{"formula": "AgBiCr2O8", "sg": "I-4, no. 82", "case": "chromium-site vanadium (site 1 of 2), 1 in 8", "xc": "DFT-PBEsol", "ΔE_sub [eV]": -0.54}
{"formula": "YTaGe", "sg": "P4/nmm", "case": "In substituting for Ge, 1 in 8", "xc": "DFT-HSE06", "ΔE_sub [eV]": 1.63}
{"formula": "Pb3O4 (red lead)", "sg": "Pbam, no. 55", "case": "lead-site beryllium (site 2 of 2), 1 in 12", "xc": "DFT-HSE06", "ΔE_sub [eV]": -2.10}
{"formula": "CaPt3PdB", "sg": "P6/mmm", "case": "In substituting for Pd, 1 in 6", "xc": "PET-OMAD-S (machine-learned potential)", "ΔE_sub [eV]": -0.92}
{"formula": "Sc2FeRh5B2", "sg": "P4/mbm, no. 127", "case": "rhodium-site copper (14-fold site), 1 in 20", "xc": "DFT-PBEsol", "ΔE_sub [eV]": 1.31}
{"formula": "Pt5Pd7", "sg": "Cm", "case": "Cu substituting for Pd (site 4 of 7), 1 in 21", "xc": "DFT-PBEsol", "ΔE_sub [eV]": -0.23}
{"formula": "Ag2O3", "sg": "Fdd2", "case": "In substituting for Ag, 1 in 12", "xc": "rMS-RPBEl", "remark": "doubtful: it includes the strain energy of another functional's geometry", "ΔE_sub [eV]": -3.31}
{"formula": "Fe3Al2Ge", "sg": "P6_3/mmc, no. 194", "case": "iron-site copper, 1 in 18", "xc": "DFT-PBEsol", "ΔE_sub [eV]": 0.38}
{"formula": "TiRh3In2", "sg": "P4/mmm, no. 123", "case": "titanium-site tantalum, 1 in 4", "xc": "DFT-PBEsol", "ΔE_sub [eV]": 0.88}
{"formula": "TaNb2N3", "sg": "P-3m1, no. 164", "case": "nitrogen-site carbon (site 4 of 4), 1 in 24", "xc": "DFT-PBEsol", "ΔE_sub [eV]": 1.24}
{"formula": "Cs2CuAuCl6", "sg": "I4/mmm, no. 139", "case": "chlorine-site fluorine (next to 1 Au), 1 in 18", "xc": "r²SCAN+D3(BJ)", "ΔE_sub [eV]": -0.91}
{"formula": "La5CSe4", "sg": "I4, no. 79", "case": "selenium-site sulfur, 1 in 12", "xc": "PET-MAD-S 1.6 (machine-learned potential)", "ΔE_sub [eV]": -0.33}
{"formula": "Mn2IrN", "sg": "P-6m2, no. 187", "case": "manganese-site zinc, 1 in 18", "xc": "DFT-PBEsol", "remark": "doubtful", "ΔE_sub [eV]": 1.57}
{"formula": "Ca2SnO4 (calcium orthostannate)", "sg": "Pbam, no. 55", "case": "calcium-site sodium, 1 in 8", "xc": "PET-OMat-S (machine-learned potential)", "ΔE_sub [eV]": 4.30}
{"formula": "Hf2MoPtSi2", "sg": "Pmn2_1, no. 31", "case": "hafnium-site vanadium (9-fold site), 1 in 8", "xc": "PET-OMat-S (machine-learned potential)", "ΔE_sub [eV]": 1.37}
{"formula": "Y2Ni4AlSi3", "sg": "C222, no. 21", "case": "silicon-site bismuth (4-fold site), 1 in 9", "xc": "r²SCAN+SOC", "remark": "doubtful: it includes the strain energy of another functional's geometry", "ΔE_sub [eV]": 2.01}
{"formula": "Mg3Cd3Se2Te4", "sg": "P3m1", "case": "In substituting for Mg (site 2 of 3), 1 in 9", "xc": "DFT (LDA)", "remark": "doubtful: it includes the strain energy of another functional's geometry", "ΔE_sub [eV]": 2.09}
{"formula": "Au7ZnIn2Sb2", "sg": "Fmmm, no. 69", "case": "gold-site nickel (6-fold site), 1 in 14", "xc": "DFT-PBEsol", "remark": "doubtful: it relaxed to a cell whose proportions differ from the given one's by over 8%", "ΔE_sub [eV]": 0.23}
{"formula": "triclinic niobium trisulfide", "case": "niobium-site tungsten (site 2 of 2), 1 in 8", "xc": "r²SCAN+D3(BJ)", "ΔE_sub [eV]": 2.51}
{"formula": "AlB2P2As", "sg": "C2, no. 5", "case": "phosphorus-site antimony (next to 2 Al and 2 B), 1 in 12", "xc": "DFT-r2SCAN", "ΔE_sub [eV]": 1.64}
{"formula": "LaAuS2", "sg": "Pnnm, no. 58", "case": "sulfur-site tellurium, 1 in 16", "xc": "DFT-PBEsol", "ΔE_sub [eV]": 1.18}
{"formula": "Sb4S3SeTe2", "sg": "Cm, no. 8", "case": "antimony-site tin (next to 6 Te), 1 in 12", "xc": "rVV10", "ΔE_sub [eV]": -0.14}
{"formula": "SrSi2-type barium disilicide", "case": "silicon-site lead, 1 in 32", "xc": "DFT-HSE06", "ΔE_sub [eV]": 0.49}
{"formula": "M'-type lutetium tantalate", "case": "lutetium-site yttrium, 1 in 4", "xc": "DFT-HSE06", "remark": "doubtful: it includes the strain energy of another functional's geometry", "ΔE_sub [eV]": -0.33}